First-principles data

Crystal; Space group; Functional; Remark; Highest phonon frequency, without LO-TO splitting [cm-1]; Zero-point energy [eV/atom]; Vibrational entropy at 298 K per mole of formula units [J/(mol K)]
V₄P₃; Cmcm; rev-vdW-DF2; -; 485; 0.053; 145.4
ZrBr; R-3m; rev-vdW-DF2; its phonons are doubtful; 246; 0.027; 72.4
Pd2Zn; Pnma; rev-vdW-DF2; -; 235; 0.027; 109.7
ZnP2; P41212; rev-vdW-DF2; -; 460; 0.047; 77.0
rock-salt HfN; Fm-3m; rev-vdW-DF2; -; 526; 0.058; 46.3
RhP₃; Im-3; rev-vdW-DF2; -; 471; 0.057; 78.1
B2 ZnZr; -; rev-vdW-DF2; -; 242; 0.027; 72.6
WCl₂; Cmce; rev-vdW-DF2; -; 332; 0.036; 95.0
NbBr₄; C2/m; rev-vdW-DF2; -; 287; 0.024; 206.8
Hf2P; Pnnm; rev-vdW-DF2; -; 358; 0.034; 98.4
HfP₂; Pnma; rev-vdW-DF2; -; 397; 0.043; 78.4
A15 AlNb₃; -; rev-vdW-DF2; -; 292; 0.031; 137.3
Co₃O₄; Fd-3m; rev-vdW-DF2; open d shells are described poorly without a U; 632; 0.076; 103.3
Ta₃Br₇; Cmce; rev-vdW-DF2; -; 247; 0.025; 392.0
AlBr₃; P2₁/c; rev-vdW-DF2; -; 476; 0.028; 179.5
rhombohedral ScF₃; R-3c; rev-vdW-DF2; has imaginary modes; 646; 0.050; 102.0
WOCl3; P42/mnm; rev-vdW-DF2; has imaginary modes; 962; 0.045; 148.7
anti-CdI2-type Ta₂C; -; rev-vdW-DF2; -; 676; 0.059; 72.4
Ir₄Si₅; P2₁/m; rev-vdW-DF2; -; 490; 0.045; 241.9
Al₃Ni₅; Cmmm; rev-vdW-DF2; -; 401; 0.042; 206.6
Pt₂Si₃; P6₃/mmc; rev-vdW-DF2; has imaginary modes; 391; 0.038; 159.5
fcc Pt; -; rev-vdW-DF2; -; 187; 0.021; 41.9
TaI₄; P-1; rev-vdW-DF2; -; 195; 0.017; 250.7
Zr₇P₄; C2/m; rev-vdW-DF2; -; 392; 0.039; 306.0
Nb₂B₃; Cmcm; rev-vdW-DF2; -; 762; 0.081; 70.9
rhombohedral VI₃; R-3; rev-vdW-DF2; open d shells are described poorly without a U; 212; 0.019; 185.8
Cu3P; P63cm; rev-vdW-DF2; -; 326; 0.029; 151.8
WC-type MoP; -; rev-vdW-DF2; -; 427; 0.053; 42.5